First-principles data

orthorhombic PbZrF6 (lead hexafluorozirconate) (space group Cmme) was studied in HSE06+BSE, where its reflectance at 589 nm equals 8.943 % and its refractive index at 589 nm equals 1.853.